DFT results

| Compound | Symmetry | System | Functional | Result | lab value |
|---|---|---|---|---|---|
| CrAl₂Cu₃O₆ | C2/m | - | r2SCAN+U | mass density 5.30 g cm⁻³; E_compound − E_competing phases 6 meV atom⁻¹ | - |
| WV₂O₇ | P2₁ | - | r2SCAN+U+rVV10 | mass density 6.23 g cm⁻³; N(EF) 0.02 per eV per atom | WV2O7 (monoclinic, C2): density = 5.41 g/cm³ (directly measured, not X-ray) |
| Mn₉C₂N₄ | P4₂/mnm | - | r2SCAN+rVV10 | mass density 6.26 g cm⁻³; E_compound − E_competing phases 76 meV atom⁻¹; crystal binding energy relative to isolated atoms 4.77 eV/atom; N(EF) 0.28 per eV per atom | - |
| Ba₃CS | C2/m | - | DFT-r2SCAN | mass density 3.73 g cm⁻³; E_compound − E_competing phases 18 meV atom⁻¹; crystal binding energy relative to isolated atoms 4.33 eV/atom; N(EF) 0.33 per eV per atom | - |
| Ni₂La₂Se₅ | Pnma | - | r2SCAN+rVV10 | mass density 6.66 g cm⁻³; E_compound − E_competing phases 61 meV atom⁻¹; crystal binding energy relative to isolated atoms 4.94 eV/atom; N(EF) 0.11 per eV per atom | - |
| Zr₃Hf₄N | I4/mmm | - | DFT-r2SCAN | mass density 10.29 g cm⁻³; E_compound − E_competing phases 99 meV atom⁻¹; crystal binding energy relative to isolated atoms 6.35 eV/atom; N(EF) 1.04 per eV per atom | - |
| Sr3C4Te | C2/m | - | r2SCAN+rVV10 | mass density 3.91 g cm⁻³; E_compound − E_competing phases 42 meV atom⁻¹; crystal binding energy relative to isolated atoms 5.49 eV/atom | - |
| ZnFe2Mo2O10 | P3m1 | - | r2SCAN+U | mass density 4.39 g cm⁻³; E_compound − E_competing phases 125 meV atom⁻¹ | - |
| GaMnSi | I4/mmm | - | DFT-r2SCAN | mass density 6.00 g cm⁻³; E_compound − E_competing phases 65 meV atom⁻¹; crystal binding energy relative to isolated atoms 3.74 eV/atom; N(EF) 0.29 per eV per atom | - |
| MgSc₃Si | I4/mcm | - | DFT-r2SCAN | mass density 2.88 g cm⁻³; E_compound − E_competing phases 125 meV atom⁻¹; crystal binding energy relative to isolated atoms 4.02 eV/atom; N(EF) 0.75 per eV per atom | - |
| zinc sulfide (ZnS) | Pa3̄ | - | DFT-r2SCAN | mass density 4.46 g cm⁻³; crystal binding energy relative to isolated atoms 3.04 eV/atom | ZnS (phase not stated): density = 4100 kg/m³ (Ag-activated scintillator), cohesive energy = 3.16 eV per atom |
| Sn₅Co₄ | P4̄c2 | - | DFT-r2SCAN | mass density 8.56 g cm⁻³; E_compound − E_competing phases 179 meV atom⁻¹; crystal binding energy relative to isolated atoms 3.73 eV/atom; N(EF) 0.13 per eV per atom | - |
| Rh₁₃Co₁₂H₇ | R3̄m | - | DFT-r2SCAN | mass density 10.30 g cm⁻³; E_compound − E_competing phases 93 meV atom⁻¹; crystal binding energy relative to isolated atoms 4.43 eV/atom; N(EF) 0.70 per eV per atom | - |
| Pt₂Fe₅Mn | P4̄m2 | - | DFT-r2SCAN | mass density 11.27 g cm⁻³; E_compound − E_competing phases 107 meV atom⁻¹; crystal binding energy relative to isolated atoms 4.94 eV/atom; N(EF) 0.47 per eV per atom | - |
| AuCoCuSe₃ | P3m1 | - | r2SCAN+rVV10 | mass density 7.94 g cm⁻³; E_compound − E_competing phases 62 meV atom⁻¹; crystal binding energy relative to isolated atoms 3.71 eV/atom; N(EF) 0.37 per eV per atom | - |
| ZnCuMnP₂ | Pnma | - | r2SCAN+rVV10 | mass density 5.36 g cm⁻³; E_compound − E_competing phases 60 meV atom⁻¹; crystal binding energy relative to isolated atoms 3.57 eV/atom; N(EF) 0.20 per eV per atom | - |
| Be₅Ni₈Mn₂Ba₂SiAs₄ | I4/mmm | - | DFT-r2SCAN | mass density 6.40 g cm⁻³; E_compound − E_competing phases 56 meV atom⁻¹; crystal binding energy relative to isolated atoms 4.37 eV/atom; N(EF) 0.36 per eV per atom | - |
| Cd₂MnLa₂P₄ | P2₁/m | - | DFT-r2SCAN | mass density 5.21 g cm⁻³; E_compound − E_competing phases 11 meV atom⁻¹; crystal binding energy relative to isolated atoms 3.96 eV/atom; N(EF) 0.08 per eV per atom | - |
| α-PbO2-type SnO2 | Pbcn | no spin | r2SCAN+U+rVV10 | mass density 7.08 g cm⁻³ | SnO2 (P42/mnm): density = 6.95 g/cm³ (298 K) |
| Sc₂Ca₂O₅ | Pbam | - | DFT-r2SCAN | mass density 3.71 g cm⁻³; E_compound − E_competing phases 36 meV atom⁻¹; crystal binding energy relative to isolated atoms 6.49 eV/atom | - |
| BiSr₃N | P6₃/mmc | - | DFT-r2SCAN | mass density 5.58 g cm⁻³; E_compound − E_competing phases -168 meV atom⁻¹ | - |
| NiZnY₂Se₅ | C2/m | - | r2SCAN+rVV10 | mass density 5.09 g cm⁻³; E_compound − E_competing phases 108 meV atom⁻¹; crystal binding energy relative to isolated atoms 4.57 eV/atom; N(EF) 0.05 per eV per atom | - |
| CuSc₂O₆Te | Pc | - | r2SCAN+rVV10 | mass density 5.02 g cm⁻³; E_compound − E_competing phases 99 meV atom⁻¹; crystal binding energy relative to isolated atoms 5.60 eV/atom | - |
| In₄As₂S₃ | P6₃/mmc | - | r2SCAN+rVV10 | mass density 5.06 g cm⁻³; E_compound − E_competing phases 108 meV atom⁻¹; crystal binding energy relative to isolated atoms 3.36 eV/atom; N(EF) 0.02 per eV per atom | - |
| Si₃PS | C2/m | - | r2SCAN+rVV10 | mass density 2.33 g cm⁻³; crystal binding energy relative to isolated atoms 4.45 eV/atom | - |
| Ca₃Fe₂C₂H | I4̄m2 | - | DFT-r2SCAN | mass density 3.10 g cm⁻³; E_compound − E_competing phases 222 meV atom⁻¹; crystal binding energy relative to isolated atoms 4.16 eV/atom | - |
| Tc₆Mo₄O₂₇ | P3̄m1 | - | r2SCAN+U | mass density 3.33 g cm⁻³; E_compound − E_competing phases 124 meV atom⁻¹; N(EF) 0.25 per eV per atom | - |
| MgSi₂Se₅ | P1 | - | r2SCAN+rVV10 | mass density 3.87 g cm⁻³; E_compound − E_competing phases 32 meV atom⁻¹; crystal binding energy relative to isolated atoms 3.85 eV/atom | - |
| IrCu₂O₅ | P2₁/c | - | DFT-r2SCAN | mass density 8.09 g cm⁻³; E_compound − E_competing phases 40 meV atom⁻¹; crystal binding energy relative to isolated atoms 4.36 eV/atom; N(EF) 0.23 per eV per atom | - |
| Co₄Mn₄C | I4/mmm | - | DFT-r2SCAN | mass density 7.61 g cm⁻³; crystal binding energy relative to isolated atoms 4.47 eV/atom; N(EF) 0.317 per eV per atom | - |
| Zn₃SiAs₄ | Pmna | - | r2SCAN+rVV10 | mass density 5.08 g cm⁻³; crystal binding energy relative to isolated atoms 2.93 eV/atom; N(EF) 0.475 per eV per atom | - |
| Sn₃Hf₅Ba | I4/mmm | - | DFT-r2SCAN | mass density 9.49 g cm⁻³; E_compound − E_competing phases 147 meV atom⁻¹; crystal binding energy relative to isolated atoms 5.15 eV/atom; N(EF) 0.85 per eV per atom | - |